Simulation summary

We ran r²SCAN on NiSb2Ta (space group Pnma, No. 62) and found that its shear modulus is 61 GPa and its Young's modulus is 158 GPa.

When NbRu2Sc (space group F-43m, No. 216) is calculated with r²SCAN, the shear modulus is 47 GPa and the Young's modulus is 130 GPa.

When B4Ga3O12Tl (space group R-3c, No. 167) is calculated with r2SCAN+rVV10, the shear modulus is 88 GPa and the Young's modulus is 230 GPa.

When tetragonal Ba2Cu3O6Y (space group P4/mmm, No. 123) is calculated with r²SCAN, the shear modulus is 48 GPa and the Young's modulus is 124 GPa.

We ran r²SCAN on Hf2PN2 (space group P63/mmc) and found that its shear modulus is 67 GPa and its Young's modulus is 177 GPa.

We ran r²SCAN on ScInO3 (space group Ibca) and found that its shear modulus is 70 GPa and its Young's modulus is 187 GPa.

We ran r2SCAN+rVV10 on tetragonal O3PbV and found that its shear modulus is 47 GPa and its Young's modulus is 116 GPa.

We ran r2SCAN+rVV10 on CuInS4Si (space group I-4, No. 82) and found that its shear modulus is 29 GPa and its Young's modulus is 74 GPa.

When O14P3Ti2V (space group R-3, No. 148) is calculated with r2SCAN+U, the shear modulus is 54 GPa and the Young's modulus is 135 GPa.

We ran r²SCAN on Cu4Hf3O8 (space group R-3m) and found that its shear modulus is 42 GPa and its Young's modulus is 115 GPa.

When Ni3Ga3Si4 (space group Im-3m) is calculated with r²SCAN, the shear modulus is 63 GPa and the Young's modulus is 166 GPa.

We ran r2SCAN+rVV10 on GeNb3S6 (space group P6322, No. 182) and found that its shear modulus is 52 GPa and its Young's modulus is 125 GPa.